First-principles data

According to DD-PBE0 on HSE06 geometries, Cl on O's site next to Ga on Zr's site in monoclinic ZrO2 in P21/c (charge +1, spin 1/2, on the O site with 3 Zr at a mean 2.09 Å, about C1 symmetry, nucleus: Zr with 7 O at 2.06 to 2.37 Å, 2.11 Å from the atom with the most spin) (remark: this charge is never the stable one; the isotropic part lacks core polarization) has a Zr-91 spin-dipolar hyperfine constant A_dip (A∥ = A_iso + 2A_dip) of 0.46 MHz.